Computed values

Q: What does r²SCAN give for Th5Pt4Cd (Pbam)?
A: The theoretical density is 13.62 g/cm³, the cohesive energy is 6.36 eV per atom and the DOS(EF) is 0.743 per eV per atom.

Task: estimate the r²SCAN+U result for the nickel platinum fluoride Ni₂PtF₆ (P4₂/mnm, no. 136).
Answer: theoretical density 6.37 g/cm³ and signed distance to the hull of all other phases (positive above) 174 meV/atom

Task: estimate the r²SCAN result for the Fe-Rh compound Fe₃Rh₂ (R3̄m, no. 166).
Answer: theoretical density 9.48 g/cm³, signed distance to the hull of all other phases (positive above) 60 meV/atom, cohesive energy 5.13 eV per atom and DOS(EF) 0.51 per eV per atom

Q: What does r²SCAN give for the chromium sulfide CrS₂ (Fd3̄m, no. 227)?
A: The theoretical density is 3.52 g/cm³, the signed distance to the hull of all other phases (positive above) is 155 meV/atom and the DOS(EF) is 0.80 per eV per atom.

Q: What does r²SCAN+U give for Ge1 Mn1 Ni2 O6 (Pna2₁, no. 33)?
A: The theoretical density is 5.64 g/cm³ and the signed distance to the hull of all other phases (positive above) is 58 meV/atom.

Q: What does r²SCAN+rVV10 give for Fe1 I1 Mn1 Se2 (I4₁/amd, no. 141)?
A: The theoretical density is 5.57 g/cm³, the signed distance to the hull of all other phases (positive above) is 73 meV/atom, the cohesive energy is 3.60 eV per atom and the DOS(EF) is 0.38 per eV per atom.

Task: estimate the r²SCAN result for the chromium hafnium nitride CrHf₃N₃ (P4/mmm, no. 123).
Answer: theoretical density 12.45 g/cm³, signed distance to the hull of all other phases (positive above) 29 meV/atom, cohesive energy 6.89 eV per atom and DOS(EF) 0.23 per eV per atom

Q: What does r²SCAN+U+rVV10 give for the bismuth nickel oxide Bi₂NiO₅ (P1̄, no. 2)?
A: The theoretical density is 9.11 g/cm³ and the signed distance to the hull of all other phases (positive above) is 47 meV/atom.

Task: estimate the r²SCAN result for Zr2AuIn2 (P42/mmc).
Answer: theoretical density 8.96 g/cm³, signed distance to the hull of all other phases (positive above) 62 meV/atom, cohesive energy 4.40 eV per atom and DOS(EF) 0.28 per eV per atom

Task: estimate the r²SCAN result for the Mg-Cu-Zn compound Mg₄Cu₃Zn₁₁ (P1̄, no. 2).
Answer: theoretical density 6.26 g/cm³, cohesive energy 2.08 eV per atom and DOS(EF) 0.223 per eV per atom

Q: What does r²SCAN give for SrC2 (Cmcm)?
A: The theoretical density is 3.71 g/cm³ and the cohesive energy is 5.66 eV per atom.
Measurements on SrC2 (I4/mmm) find a density of 3.26 g/cm³ (X-ray density).

Q: What does r²SCAN+U give for VO2 (Pmma)?
A: The theoretical density is 4.65 g/cm³ and the signed distance to the hull of all other phases (positive above) is 8 meV/atom.
As measured, VO2 (P21/c) has a density of 4.65 g/cm³.

Task: estimate the r²SCAN result for YZn2MoO6 (P1).
Answer: theoretical density 5.63 g/cm³, signed distance to the hull of all other phases (positive above) 73 meV/atom, cohesive energy 5.32 eV per atom and DOS(EF) 0.04 per eV per atom

Task: estimate the r²SCAN result for the platinum silicide PtSi (P2₁3, no. 198).
Answer: theoretical density 12.35 g/cm³, signed distance to the hull of all other phases (positive above) 237 meV/atom, cohesive energy 5.63 eV per atom and DOS(EF) 0.11 per eV per atom
Experiment gives PtSi (orthorhombic, Pnma) a density of 12.47 g/cm³.

Task: estimate the r²SCAN+rVV10 result for the aluminum zirconium selenide AlZr₂Se₆ (P2₁/m, no. 11).
Answer: theoretical density 4.70 g/cm³, signed distance to the hull of all other phases (positive above) 33 meV/atom and cohesive energy 4.85 eV per atom

Q: What does r²SCAN+U give for Zn2CoF6 (R-3m)?
A: The theoretical density is 4.59 g/cm³ and the signed distance to the hull of all other phases (positive above) is 90 meV/atom.

Q: What does r²SCAN+rVV10 give for the iron telluride FeTe₂ (C2/m, no. 12)?
A: The theoretical density is 7.02 g/cm³, the signed distance to the hull of all other phases (positive above) is 68 meV/atom, the cohesive energy is 3.35 eV per atom and the DOS(EF) is 0.65 per eV per atom.
Measurements on FeTe2 (Pnnm) find a cohesive energy of 3.02 eV per atom (atomization enthalpy at 298 K, from formation enthalpy). Measurements on FeTe2 (frohbergite, Pnnm) find a density of 8.057 g/cm³ (calculated from X-ray cell).

Q: What does r²SCAN+rVV10 give for Al2 Ge1 Si1 Te6 (R3̄, no. 148)?
A: The theoretical density is 5.23 g/cm³, the signed distance to the hull of all other phases (positive above) is -3 meV/atom and the cohesive energy is 3.45 eV per atom.

Task: estimate the r²SCAN+U result for Mn1 Na2 O15 P5 (P2₁/m, no. 11).
Answer: theoretical density 2.75 g/cm³ and signed distance to the hull of all other phases (positive above) -5 meV/atom

Task: estimate the r²SCAN result for Fe4 P1 S3 (P4mm, no. 99).
Answer: theoretical density 3.77 g/cm³, cohesive energy 4.25 eV per atom and DOS(EF) 0.459 per eV per atom

Q: What does r²SCAN+rVV10 give for ordered B₂SeS₂ (R3̄, no. 148)?
A: The theoretical density is 2.91 g/cm³, the signed distance to the hull of all other phases (positive above) is 239 meV/atom, the cohesive energy is 4.44 eV per atom and the DOS(EF) is 0.25 per eV per atom.

Task: estimate the r²SCAN result for D022 TiAl₃.
Answer: theoretical density 3.42 g/cm³, signed distance to the hull of all other phases (positive above) 9 meV/atom, cohesive energy 4.30 eV per atom and DOS(EF) 0.39 per eV per atom
In experiments on it, the density is 3.4 g/cm³.

Task: estimate the r²SCAN+rVV10 result for the zinc chloride ZnCl₂ (R3̄m, no. 166).
Answer: theoretical density 3.60 g/cm³ and cohesive energy 2.84 eV per atom
As measured, ZnCl2 (phase not stated) has a density of 2.9 g/cm³ (298 K) and a cohesive energy of 789.14 kJ/mol (atomisation enthalpy at 298 K).

Task: estimate the r²SCAN+rVV10 result for the niobium iron nickel arsenide NbFeNiAs (P4₂/mmc, no. 131).
Answer: theoretical density 8.70 g/cm³, signed distance to the hull of all other phases (positive above) 238 meV/atom, cohesive energy 5.14 eV per atom and DOS(EF) 0.18 per eV per atom

Q: What does r²SCAN give for the zirconium cobalt gallium germanide Zr₃Co₃GaGe₂ (P6̄2m, no. 189)?
A: The theoretical density is 7.78 g/cm³, the signed distance to the hull of all other phases (positive above) is -15 meV/atom, the cohesive energy is 5.30 eV per atom and the DOS(EF) is 0.19 per eV per atom.

Task: estimate the r²SCAN result for the strontium tantalum oxide SrTa₂O₄ (Pbcm, no. 57) (spin polarisation off).
Answer: theoretical density 9.14 g/cm³ and cohesive energy 7.02 eV per atom

Q: What does r²SCAN give for the vanadium chromium gallium nitride V₅CrGa₃N₃ (P31m, no. 157)?
A: The theoretical density is 6.67 g/cm³, the signed distance to the hull of all other phases (positive above) is 36 meV/atom, the cohesive energy is 4.94 eV per atom and the DOS(EF) is 0.63 per eV per atom.

Q: What does r²SCAN give for F20 In3 K1 N1 O2 Sc3 (P1̄, no. 2)?
A: The theoretical density is 3.40 g/cm³ and the cohesive energy is 4.70 eV per atom.

Task: estimate the r²SCAN result for Ag3AlGe2 (P63/mmc).
Answer: theoretical density 7.88 g/cm³, signed distance to the hull of all other phases (positive above) 223 meV/atom, cohesive energy 3.15 eV per atom and DOS(EF) 0.32 per eV per atom

Q: What does r²SCAN+U give for the barium manganese fluoride Ba₂MnF₇ (P2₁/c, no. 14)?
A: The theoretical density is 4.78 g/cm³ and the signed distance to the hull of all other phases (positive above) is 5 meV/atom.

Q: What does r²SCAN give for the copper osmium rhenium sulfide Cu₂OsRe₃S₈ (I4̄2m, no. 121)?
A: The theoretical density is 8.06 g/cm³, the signed distance to the hull of all other phases (positive above) is 123 meV/atom, the cohesive energy is 4.86 eV per atom and the DOS(EF) is 0.12 per eV per atom.

Q: What does r²SCAN give for the lutetium zinc tungsten nitride LuZn₃WN₅ (P2₁, no. 4)?
A: The theoretical density is 8.01 g/cm³ and the cohesive energy is 4.75 eV per atom.